Calculated properties

Compound & Space group & Theory & Cell volume per atom [A^3/atom] \\
\hline
CrCa2SbO6 & P2_1/m & r2SCAN+U & 12 \\